Computed values

At the r2SCAN with HSE06 band edges level, a substitutional Li impurity at the Zn site (Li_Zn) in ZnLa2BaO5 [I4/mcm] shows a unpaired electrons (charge +1) of 0.00, a unpaired electrons (charge 0) of 1 and a unpaired electrons (charge -1) of 0.00.
At the hybrid DFT (HSE06) level, the Be–vacancy complex (Be_In–Vac_P) in zinc-blende InP shows a net spin moment (charge +2) of 0 μB and a net spin moment (charge 0) of 0 μB.
At the DFT (r2SCAN) level, Cl migration by the interstitial mechanism in BN [P63/mmc] (hexagonal, charge -1) shows a migration barrier (within the (0 0 1) plane) of 0.24 eV.
At the hybrid DFT (HSE06) level, N on S's site next to a vacancy of S in 2H-MoS2 [P63/mmc] shows a transition level above valence band (+1/0) of 0.21 eV, a transition level below conduction band (+1/0) of 1.23 eV, a transition level above valence band (0/-1) of 0.69 eV and a transition level below conduction band (0/-1) of 0.75 eV.
At the hybrid DFT (HSE06) level, a substitutional Mg impurity at the Ga site (Mg_Ga) in Ga4CaBaO8 [Imm2] shows a transition level above valence band (0/-1) of 1.22 eV and a transition level below conduction band (0/-1) of 3.70 eV.
At the DFT (r2SCAN) level, a dilute Ir solute in full-Heusler AlFeCo2 (remark: it replaces Co; with a chemical potential of -0.45 eV for the replaced atom) shows a heat of solution from its element of -1.05 eV.
According to r2SCAN with HSE06 band edges, a substitutional Tm impurity at the Y site (Tm_Y) in Zr3Y4O12 [P-1] (2i, frac. coords. 0.3 0.13 0.61, growth conditions minimizing the defect's E_form) has a formation energy with Fermi level at valence band top (charge 0) of 0.11 eV.
At the r2SCAN with HSE06 band edges level, a Ba-on-Y antisite (Ba_Y) in Ba2YC2O6F3 [Pbcn] (remark: further charges may be stable) shows a unpaired electrons (charge 0) of 1 and a unpaired electrons (charge -1) of 0.00.
According to r2SCAN+rVV10 with HSE06 band edges, a substitutional Li impurity at the Cd site (Li_Cd) in InCdPS [R3m] (under the most favorable growth conditions for the defect) (remark: further charges may be stable) has a formation energy with Fermi level at valence band top (charge 0) of 1.25 eV and a formation energy with Fermi level at valence band top (charge -1) of 1.52 eV.
At the DFT (r2SCAN) level, a dilute substitutional Ba impurity at the Ti site (Ba_Ti) in FeB-type TiB (remark: with a chemical potential of -0.19 eV for the replaced atom) shows a heat of solution from its element of 7.59 eV.
At the DFT (r2SCAN) level, the (100) surface of Ba4Au3Si20 [Pm-3n] (ending in 2 Si over 4 Si) shows a work function of 4.6 eV.
At the r2SCAN+rVV10 level, GaIrCaSr [R3m] shows a formation energy of -0.5 eV per atom.
At the DFT (r2SCAN) level, the In–vacancy complex (In_Ga–Vac_Ga) in wurtzite GaN (remark: In_Ga–v_Ga(+1) can rearrange into a lower defect; In_Ga–v_Ga can rearrange into a lower defect) shows a binding energy (positive if they attract) (In_Ga(0) + v_Ga(+1) → In_Ga–v_Ga(+1)) of -0.02 eV.
According to DFT (r2SCAN), a (001)-oriented surface of Pt4Ti2HfSb4 [I-42m] (terminated by a half-occupied layer of Pt, with Sb beneath) has a work function of 4.3 eV.
According to hybrid DFT (HSE06), a (100)-oriented surface of ScBi3Se6 [P2_1/m] (Bi-terminated, with Se beneath, from the bulk band edges) has an electron affinity of 3.9 eV.
At the DD-RSH-CAM level, O vacancy in two-layer pseudowollastonite (CaSiO3) [C2/c] (site 8f at 0.23 0.4 0.39) (remark: further charges may be stable) shows a transition level above valence band (+1/0) of 4.76 eV and a transition level below conduction band (+1/0) of 4.16 eV.